Calculated properties

| Formula | System | Method | Remark | ΔE_rxn for the ligand-uptake step [eV] |
|---|---|---|---|---|
| bare amorphous Al2O3 | reaction AlCl3(py)* + pyridine(g) → AlCl3(py)2* (py = pyridine) at a top Al atom (originally bonded to 3 O), 1.11 nm² cell | rev-vdW-DF2//r2SCAN+rVV10 | not checked against measurements; a state may be metastable; crowded by its periodic images; one patch of a glass that a learned potential made | -0.52 |
| amorphous HfOF₂ model | reaction HfBr3* + F* + SiBr4(g) → HfBr4* + SiFBr3(g) at a top Hf atom (originally bonded to 6 F), cell area 1.39 nm² | rev-vdW-DF2//r2SCAN+rVV10 | not checked against measurements; a state may be metastable; one site of one small amorphous model | 0.21 |
| HfF4(-111) | reaction HfCl3* + F* + SiCl4(g) → HfCl4* + SiFCl3(g) at a top Hf atom (originally bonded to 6 F), 1.78 nm² cell | HSE06-D3(BJ)//r2SCAN+rVV10 | not checked against measurements; a state may be metastable | 0.31 |
| amorphous ZrF₄ model | reaction ZrH2* + F* + SiH4(g) → ZrH3* + SiH3F(g) at a top Zr atom (originally bonded to 6 F), cell area 1.39 nm² | ωB97M-V//r2SCAN+rVV10 | not checked against measurements; one site of one small amorphous model | 0.78 |
| α-AlF₃(01-12) at the hexacoordinated surface site | reaction Al(acnac)* + F* + Hacnac(g) → Al(acnac)2* + HF(g) (acnac = 4-iminopent-2-en-2-olate) at a top Al atom (originally bonded to 6 F), cell area 1.92 nm² | RPBE//r2SCAN+rVV10 | not checked against measurements; a state may be metastable | 1.54 |
| fluorinated (-111) facet of m-HfO₂ carrying 18.3 F per square nanometre | reaction Hf* + F* + NH3(g) → Hf(NH2)* + HF(g) at a top Hf atom (originally bonded to 6 F; already out on the surface, 6.3 Å from its lattice site), restructured surface, 1.31 nm² supercell | HSE06-D3(BJ)//r2SCAN+rVV10 | not checked against measurements; the surface has many rebuilt forms, and lower ones may exist; the surface is metastable, as it has a lower form | 0.77 |
| (001)-oriented SnF₄ surface | reaction Sn(OCH3)2* + F* + CH3OH(g) → Sn(OCH3)3* + HF(g) at a top Sn atom (originally bonded to 6 F), cell area 1.65 nm² | RPBE//r2SCAN+rVV10 | not checked against measurements | 0.49 |